Calculated properties

## a-Si–Sc–O–N (27.2 at.% Si, 10 at.% Sc, 49.6 at.% O and 13.2 at.% N)
a learned potential results
ρ: 2.784 g/cc
atom density: 76.439 atoms/nm³
average coordination number of the cations: 4.409

## a-SiC2.448 (mass density 2.052 g cm⁻³)
r2SCAN+rVV10 results
remark: a learned potential made the glass
elastic modulus: 147.644 GPa
mean coordination: 3.280
mean bond length: 1.750 angstrom
energy of formation: 0.574 eV atom⁻¹
p: -4.284 GPa

## a-HfO2, interstitial Au atom (Au_i)
HSE06 hybrid DFT results
remark: this method missed its lab check; a learned potential made the glass
spread (1σ) across sites of the vertical defect level above Ev for charge +3 to +2: 0.44 eV
spread (1σ) across sites of the vertical defect level above Ev for charge +2 to +3: 0.46 eV
spread (1σ) across sites of the vertical defect level above Ev for charge +2 to +1: 0.46 eV
spread (1σ) across sites of the vertical defect level above Ev for charge +1 to +2: 0.12 eV
spread (1σ) across sites of the vertical defect level above Ev for charge +1 to 0: 0.29 eV
spread (1σ) across sites of the vertical defect level above Ev for charge 0 to +1: 0.39 eV

## a-GeAsTe (atomic ratio Ge:As:Te = 24:25:51)
r2SCAN with HSE06's shift results
remark: a learned potential made the glass; this method failed a lab check: Tauc gap, between like materials
theoretical E_Tauc: 0.648 eV

## WTaSi metallic glass (atomic ratio W:Ta:Si = 68:21:11)
r2SCAN meta-GGA results
remark: a learned potential made the glass; not converged
Seebeck coefficient α (T = 300 K): -0.1 μV K⁻¹

## a-Si18.7B7.3P7.3O66.7
r2SCAN with HSE06's shift results
remark: a learned potential made the glass
theoretical E_Tauc: 7.859 eV
index of refraction (n) for 633 nm light: 1.473

## a-Si4N2O5, Sn-for-Si substitution (Sn_Si)
HSE06 hybrid DFT results
remark: this method failed its lab check in oxides; a learned potential made the glass; HSE06 spreads holes too much in silica; the carrier often lies away from the defect
site-to-site spread (1σ) of the (+1/0) transition level above the valence band maximum: 0.13 eV

## amorphous Ge26Ga8Te66
r2SCAN+rVV10 results
remark: a learned potential made the glass; this method failed its lab check; its conductivities tend to be low
vibrational thermal conductivity at 100 K in the Allen–Feldman model: 0.123 W/(m K)
vibrational thermal conductivity at 150 K in the Allen–Feldman model: 0.128 W/(m K)
vibrational thermal conductivity at 200 K in the Allen–Feldman model: 0.130 W/(m K)
vibrational thermal conductivity at 250 K in the Allen–Feldman model: 0.131 W/(m K)
vibrational thermal conductivity at 400 K in the Allen–Feldman model: 0.132 W/(m K)
vibrational thermal conductivity at 500 K in the Allen–Feldman model: 0.132 W/(m K)